{"compound": "Ca2AsI", "space_group": "R-3m", "method": "HSE06", "computed bandgap [eV]": 2.18}
{"compound": "Hf2CSb", "space_group": "P63/mmc", "method": "HSE06 with spin-orbit coupling", "computed bandgap [eV]": 0.00}
{"compound": "CaK2Br4", "space_group": "Pbam", "method": "HSE06", "computed bandgap [eV]": 5.54}
{"compound": "GaCoNa2O4", "space_group": "Pc", "method": "HSE06", "computed bandgap [eV]": 3.13}
{"compound": "Mg5SeS4", "space_group": "R-3m", "method": "HSE06", "computed bandgap [eV]": 2.94}
{"compound": "Cd2HgMgS4", "space_group": "I-42m", "method": "GW (G₀W₀@HSE06)", "computed bandgap [eV]": 2.75}
{"compound": "gamma-indium(III) selenide", "measured": "band gap = 1.81 eV (γ)", "method": "GW (G₀W₀@HSE06)", "computed bandgap [eV]": 2.42}
{"compound": "BaSbF5", "space_group": "Pbcm", "method": "r²SCAN", "computed bandgap [eV]": 5.28}
{"compound": "Au3NaO4", "space_group": "C2/m", "method": "HSE06", "computed bandgap [eV]": 0.98}
{"compound": "magnesium phosphide", "space_group": "Ia-3", "measured": "band gap = 1.6 eV (approximate value)", "method": "HSE06", "computed bandgap [eV]": 2.24}
{"compound": "KMgPO4·6H2O", "space_group": "P21", "method": "r2SCAN+rVV10", "computed bandgap [eV]": 5.37}
{"compound": "Ba2NO6H3", "space_group": "P-62m", "method": "rev-vdW-DF2", "computed bandgap [eV]": 2.61}